At the PET-MAD-S 1.6 (machine-learned potential) level, orthorhombic LaNi (#63) shows a volume per atom of 22.2 A^3/atom. At the DFT-HSE06 level, tetragonal Pt6GaGe (#121) shows a calculated E_g of 0.00 eV. At the PET-OMAD-S (machine-learned potential) level, monoclinic Cs3K3BrCl2I3 (#8) shows a S-wave velocity of the polycrystalline material of 1.291 km/s and a Debye temperature Θ_D from the average sound velocity of 123.0 K. According to HISS+SOC, IrO2 (P42/mnm) has a lowest zone-centre optic mode frequency (negative when imaginary) of -91.55 cm-1. At the DFT-r2SCAN level, hexagonal Hf5ZrO6 (#174) shows a cell parameter a of 5.225 Å, a length of lattice vector c of 6.356 Å, a mass density of 11.93 g cm⁻³, a mean nearest-neighbour distance of 2.161 Å, a min. Zr–1NN distance of 2.264 Å and a maximum first-shell bond length around zirconium of 2.264 Å. At the rVV10 level, ZnN2F2 (C2/m) (remark: doubtful) shows a hole effective mass (harmonic mean over directions) of 3.332 m_0. According to DFT-PBEsol, trigonal BaTa2O6 (#162) has a Debye temperature Θ_D from the average sound velocity of 310.3 K. At the DFT (LDA) level, monoclinic K2CdBr2Cl2 (#12) (-2.25% biaxial strain in the (001) plane, other dimensions held) (remark: without LO-TO splitting) shows a maximum zone-center phonon frequency (no LO-TO splitting) of 250 cm-1. At the PET-OMat-S+D3(BJ) (machine-learned potential) level, orthorhombic MgZnHfO4 (#74) (remark: without LO-TO splitting) shows a maximum zone-center phonon frequency (no LO-TO splitting) of 673 cm-1. According to DFT-PBEsol, tetragonal Sr3Sc2O6 (#139) (remark: without LO-TO splitting) has a maximum zone-center phonon frequency (no LO-TO splitting) of 674 cm-1. At the mTASK level, Al5P4As (I-4m2) shows a hole effective mass (harmonic mean over directions) of 0.423 m_0. According to DFT-HSE06, tetragonal Zr3HfCu2 (#123) has a formation energy from the elements of -0.05 eV/atom. According to DFT-PBEsol, tetragonal La4Y4BiSb3 (#107) has a near-Fermi-level density of states (DOS, window half-width ≈ 0.4 eV) of 1.133 states/eV per atom, a highest Gamma-point phonon wavenumber of the calculated cell of 177.6 cm-1 and a formation energy referenced to the P4/nmm phases of LaYBi and LaYSb of 1.185 meV/atom. At the DFT-r2SCAN level, tetragonal ScAu4 (#87) (remark: without LO-TO splitting) shows a maximum zone-center phonon frequency (no LO-TO splitting) of 212 cm-1. At the HISS level, tetragonal TaAuPtPd (#119) shows a near-Fermi-level density of states (DOS, window half-width ≈ 0.2 eV) of 0.574 states/eV per atom and an average electron speed at the Fermi level of 3.315 10⁵ m/s. According to DFT-HSE06, cubic VCr2 (#227) has a volume per atom of 12.1 A^3/atom.